an interstitial O2 molecule in amorphous InGaZnO4 (cooled at 3 K/ps), at a site beside a void where it rests at charge 0 as a triplet O2 molecule, with O bonded to In at 2.58 Å, and O bonded to no metal, Fermi level at the conduction band minimum, against O2 gas by HISS (remark: a learned potential made the glass; not checked against measurements, and a related check on crystals missed; without dispersion; one site in one model) -> E^f (q = 0) 1.17 eV, E^f (q = -1) -0.32 eV, E^f (q = -2) -1.55 eV
α-cristobalite SiO$_{2}$ (101) with silanol number α$_{OH}$ = 4.9 nm⁻² (single silanols), surface O atom (bonded to H and Si, and to Ta of the adsorbate; donating an H bond to O; 0.1 Å below the adsorbate-free surface's top heavy atom) beside intact adsorbed Ta(OEt)5, surface concentration Γ = 0.61 nm⁻² by PBEsol ΔSCF on r2SCAN+rVV10 geometries (remark: its lab check passed, but had no case like this) -> E$_{B}$(O 1s) (adsorbate-free surface E$_{vac}$ = 0, calibrated to one experimental line) 538.45 eV, O 1s CLS relative to the substrate component 0.51 eV